First-principles data

- C₁₄H₆Ag₂N₂NiO₁₀ (P1̄): r2SCAN+rVV10 electron effective mass me* at 13° to [110] 2.2 m0, electron effective mass me* at 6° to [101̄] 5.7 m0, electron effective mass me* at 27° to [11̄1] 8.0 m0
- LaMgB₃O₇ (Cmme): r2SCAN c-axis electron effective mass 1.2 m0, electron effective mass along b 9.4 m0, electron effective mass me* along the a direction 19 m0
- ScPaTi₂O₈ (I4̄): r2SCAN in-plane (ab) electron effective mass 7.2 m0
- Ce₄B₄I₅ (C2/m): r2SCAN+rVV10 electron effective mass along b 0.094 m0, c-axis electron effective mass 3.8 m0
- CeBr₃F (Pmma): r2SCAN+rVV10 electron effective mass me* along the a direction 8.2 m0, electron effective mass along b 32 m0
- Na₂PdRh₂Se₆ (C2/m): r2SCAN mn* at 6° to the bc-plane normal 0.49 m0, effective mass of electrons at an angle of 6° to the crystallographic c axis 0.53 m0, electron effective mass along b 0.55 m0
- C₈H₁₅Cl₃N₂O₄ (P2₁): r2SCAN+rVV10 electron effective mass along b 5.1 m0, electron effective mass me* along the a direction 23 m0
- RbHoSe₂ (R3̄m): r2SCAN+rVV10 in-plane (ab) electron effective mass 0.45 m0, c-axis electron effective mass 0.67 m0
- Tl3Dy2AcTe6 (C2/m): r2SCAN+rVV10 electron effective mass me* at 4° from a 0.35 m0, electron effective mass along b 0.68 m0, electron effective mass along a direction 4° from the reciprocal axis c* 1.9 m0
- Ca₁₁(CN₂)₂N₆ (P4₂/mnm): r2SCAN in-plane (ab) electron effective mass 0.56 m0, c-axis electron effective mass 0.64 m0
- Rb3KOs2O8 (P-3m1): r2SCAN in-plane (ab) electron effective mass 7.6 m0
- K₂PbCl₄F₂ (C2/m): r2SCAN+rVV10 electron effective mass along b 0.52 m0, effective mass of electrons at an angle of 4° to the crystallographic c axis 0.70 m0, mn* at 4° to the bc-plane normal 1.3 m0
- K₃Ir₂O₆ (R3̄): r2SCAN c-axis electron effective mass 1.0 m0
- Al₄Si₂O₈(OH)F₃ (Pc): r2SCAN mn* at 12° to the bc-plane normal 0.45 m0, electron effective mass perpendicular to that direction 0.46 m0
- Na2AgCrBr6 (R3): r2SCAN+U+rVV10 in-plane (ab) electron effective mass 1.9 m0, c-axis electron effective mass 1.1 m0
- tungsten diselenide (P6̄m2): r2SCAN+rVV10 in-plane (ab) electron effective mass 0.56 m0, c-axis electron effective mass 0.56 m0